ordered Ga₀.₅Al₀.₅P [P4̄m2, tetragonal], (001)-plane biaxial strain: -2% | r2SCAN | electron band mass: 0.48 m0